added helium atom in amorphous Ti35Al15N50, in one cell, at the highest saddle of the easiest endless path, with nearby atoms N 1.95, N 2.04, Ti 2.18, Ti 2.27, Ti 2.60 Å away, without zero-point energy
functional: RPBE on rescaled r2SCAN geometries
remark: not checked against measurements; for H in metallic glasses such barriers are mostly above the measured ones; a learned potential made the glass
activation energy of permeation (per atom, from He gas): 2.70 eV

Ti vacancy in a stack of monoclinic HfO2(010) between TiN(001) electrodes with 7.5 more O per nm², 4.4 Å into the electrode, measured from interface 1, bonded to 6×N, 9.4×10¹³/cm²
functional: LAK
remark: one site in one model; only its sign was checked against measurements
shift of the electron barrier (positive if the effective work function rises): 0.03 eV

transition state of the gas-phase silylation Ru(Me-amd)2(CO)2 + SiH2Cl2 → Ru(Me-amd)(SiHCl2)(CO)2 + HMe-amd, singlet path; HMe-amd: N,N'-dimethylacetamidine, Me-amd: N,N'-dimethylacetamidinate
functional: ωB97X-D3(BJ)
H-N distance (forming bond): 1.85 Å
H-N Mayer bond order (forming bond): 0.03

dissociation of adsorbed AlH(CH3)2 into adsorbed AlH(CH3) and CH3 on the Al/Ni-terminated NiAl(110) surface already bearing 7.5 CH3 per nm², 0.94 nm² surface supercell
functional: optB88-vdW//rev-vdW-DF2
remark: the same calculation in rev-vdW-DF2 missed its lab check on clean surfaces' barriers; the layer rearranges into a lower form than its reference; the barrier may be far too high, as the path may not begin at the reactant's lowest pose; counts from the reactant's rearranged layer; the top may be too high, as its layer is in a higher form than the reactant's
reverse activation barrier from the separately adsorbed products: 0.98 eV

rutile SnO2 (space group No. 136), Ga-Al pair (GaSn–AlSn), charge -1, spin 1/2, about Cs symmetry, nucleus: Al with 6 O at 1.87 to 2.09 Å, part of the defect, 2.09 Å from the atom with the most spin
functional: HSE06
quadrupole coupling eQVzz/h of ²⁷Al: -3.25 MHz
field-gradient asymmetry η: 0.23
net spin on the atom (in its Voronoi cell): -0.007 electrons
net s spin on the atom (in its PAW sphere): -0.002 electrons
net p spin on the atom (in its PAW sphere): -0.003 electrons
net d spin on the atom (in its PAW sphere): -0.002 electrons

interstitial H in amorphous In-Ga-O with an In/Ga atomic ratio of 2/1, 180-atom model no. 5
functional: HISS + transition-state theory with r2SCAN prefactors
remark: a learned potential made the glass; the activation energy is too high, to judge by measurements
log10 of the diffusivity's Arrhenius prefactor in cm²/s (charge +1, 100 to 400 °C): -0.8

initially bare Si0.5Ge0.5(100)-p(2×2) with buckled dimers after adsorption of 6.5 H per nm², removal of one surface atom as GeH(g), surface unit cell of 1.23 nm²
functional: rev-vdW-DF2//r2SCAN+rVV10
remark: not checked against measurements; an upper bound; one random arrangement of the alloy
removal energy (at the easiest site found, with any ligands taken from the surface): 5.34 eV

MoP (space group No. 187), Ag on the Mo site (AgMo)
functional: optB86b-vdW on r2SCAN geometries
remark: not checked against measurements
solution energy (against bulk Ag and bulk Mo): 3.21 eV

clean β-Si3N4(0001) surface, surface Si atom (bonded to 3 N, and to N of the adsorbate; 0.2 Å below the adsorbate-free surface's top heavy atom; Si-N 1.73 to 1.76 Å, Si-adsorbate N 1.81 Å) beside intact adsorbed SiH2(NEt2)2, surface coverage 0.67 nm⁻²
functional: PBEsol ΔSCF on r2SCAN+rVV10 geometries
remark: its lab check passed, but had no case like this; the surface is metastable, as it has a lower form; partly dissociated, with a bond stretched by over 18%; at best metastable, as a reacted form is lower
core-level Si 2p3/2 binding energy (from the vacuum level of the adsorbate-free surface, calibrated to one measured line): 107.52 eV
core-level Si 2p3/2 binding-energy shift (relative to the substrate's own line): 0.79 eV

ordered Sc0.125Al0.875N (space group No. 8), Pt on the Al site (PtAl), atomically ordered alloy, substitution at the 2a Wyckoff site, 4 neighbouring N atoms, average site–N distance 1.91 Å
functional: r2SCAN
distance from the Pt atom to its nearest neighbour, N (charge +3): 1.90 Å
displacement of the Pt atom from the lattice site (charge +3): 0.35 Å
distance from the Pt atom to its nearest neighbour, N (charge +2): 1.97 Å
displacement of the Pt atom from the lattice site (charge +2): 0.35 Å
distance from the Pt atom to its nearest neighbour, N (charge 0): 2.10 Å
displacement of the Pt atom from the lattice site (charge 0): 0.36 Å

Sr4Sn3O10 member of the Ruddlesden-Popper homologous series, stress-free, space group P21/c, the ideal Ruddlesden-Popper cell's axes a ≤ b, single domain at 0 K and fixed strain
functional: LDA
remark: the Ruddlesden-Popper cell can't hold tilts that may lower it
lowest principal static permittivity: 13.7
middle principal static permittivity: 14.7
highest principal static permittivity: 18.6

(101) surface of α-cristobalite SiO2 with 4.9 Q³ silanols/nm², band of the symmetric N-C stretch of CH3 bonded to N (mixed with the rock of CH3 bonded to N; 3 modes per cell) at the reacting site after the step B-O-H* + Hf(NMe2)4 → B-O-Hf(NMe2)3* + HNMe2 (earlier: BCl3 binds at O-H and loses Cl as HCl, then H2O replaces the grafted group's Cl with OH, releasing HCl (twice)), 1.6 nm² supercell
functional: r2SCAN+rVV10
remark: not checked against measurements; the product may have lower forms
infrared intensity (per cell, field normal to the surface): 11 km/mol